Calculated properties

Lu4B3C4 in P2/m, neutral Lu vacancy (5-fold site), 44 atoms/cell | rVV10 | electronic density of states near the Fermi level (within about 0.4 eV): 0.240 states/eV per atom
Cu4Ni4Sr3 in I-42m, Co atom occupying a Cu lattice site, 1 of 12 replaced | HSE06 hybrid DFT | electronic density of states near the Fermi level (within about 0.4 eV): 0.243 states/eV per atom | spin polarization near the Fermi level: -13.45 % | net μ_spin per cell: 2.153 μ_B | highest spin magnetic moment among all atomic sites: 1.937 μ_B
EuBi2O4Br in P4/mmm, neutral Eu-on-Bi antisite, 32-atom cell | GGA-PBEsol | electronic density of states near the Fermi level (within about 0.4 eV): 0.845 states/eV per atom | spin polarization near the Fermi level: 99.80 % | net μ_spin per cell: 30 μ_B | highest spin magnetic moment among all atomic sites: 6.203 μ_B
Hf2MoPd in P4/mmm | r2SCAN+SOC | electronic density of states near the Fermi level (within about 0.4 eV): 0.647 states/eV per atom